Computed values

When the reaction GeH4(g) → GeH3* + H* (dissociative adsorption) at the two atoms of one dimer (bare Ge and bare Ge) on clean Si(001)-2×1 with its top two layers of Ge (2.36 nm² surface cell) is calculated with r2SCAN+rVV10, the d(Ge-Ge) of the new bond, product is 2.41 Å and the interatomic distance of the newly created H-Ge bond in the reaction product is 1.54 Å.
When the reaction GeH4 → GeH3* + H* on bare Ge(100), with buckled dimers (p(2×2)) (1.28 nm² cell) is calculated with r2SCAN+rVV10, the length of the new Ge-Ge bond in the product is 2.42 Å and the interatomic distance across the newly formed H–Ge bond in the relaxed product is 1.55 Å.